rhombohedral Cd$_2$Al$_3$CrS$_8$ in R-3m, neutral S-site vacancy (next to 3 Al and 1 Cd), pure-element reservoirs, 28-atom supercell / r2SCAN+rVV10 (remark: doubtful: it includes the strain energy of another functional's geometry) / E$_f$ 3.55 eV
orthorhombic ordered TaAs$_{0.5}$P$_{0.5}$ in Imm2, neutral P-on-As antisite defect, pure-element reservoirs, 36-atom supercell / GGA-PBEsol / E$_f$ -0.81 eV
monoclinic ordered Hf$_{0.5}$Zr$_{0.5}$O$_2$ in P2$_1$, neutral O self-interstitial, pure-element reservoirs, 24-atom supercell / MACE-MPA-0+D3(BJ) (machine-learned potential) / E$_f$ 1.47 eV
In2PAs in P1, neutral In vacancy (site 3 of 6), 24-atom cell, from the pure elements / rev-vdW-DF2 (remark: doubtful: it includes the strain energy of another functional's geometry) / E$_f$ 2.84 eV
tetragonal ordered Sn$_{0.5}$Ge$_{0.5}$O in P4/nmm, neutral O-site vacancy (next to 4 Sn), pure-element reservoirs, 32-atom supercell / SevenNet-0 (machine-learned potential) (remark: doubtful: it includes the strain energy of another functional's geometry) / E$_f$ 3.02 eV
trigonal NbWSSe$_3$ in P3m1, neutral Se-on-S antisite defect, pure-element reservoirs, 24-atom supercell / GGA-PBE (remark: doubtful: it includes the strain energy of another functional's geometry) / E$_f$ 0.46 eV
Ga2Al3AsSb4 in Cm, neutral Ga vacancy (next to 4 Sb), 30-atom cell, from the pure elements / GGA-PBEsol (remark: doubtful) / E$_f$ 2.02 eV
tetragonal WCoSi$_4$ in P4/mmm, neutral W self-interstitial, pure-element reservoirs, 24-atom supercell / GGA-PBEsol / E$_f$ 0.84 eV
orthorhombic Ca$_3$Al$_2$Ge$_2$ in Immm, neutral Ge self-interstitial, pure-element reservoirs, 35-atom supercell / PET-OMat-S (machine-learned potential) / E$_f$ 1.01 eV
monoclinic Hf$_2$Ti$_4$C$_3$N$_3$ in C2, neutral C-site vacancy (site 2 of 3), pure-element reservoirs, 36-atom supercell / GGA-PBE / E$_f$ 0.79 eV
C1b AuMnSn, neutral Sn-site vacancy, pure-element reservoirs, 24-atom supercell / GGA-PBE / E$_f$ 2.23 eV
monoclinic ordered Sn$_{0.5}$Ge$_{0.25}$Si$_{0.25}$O$_2$ in P2/m, neutral Sn-site vacancy, pure-element reservoirs, 48-atom supercell / MACE-MPA-0 (machine-learned potential) / E$_f$ 9.14 eV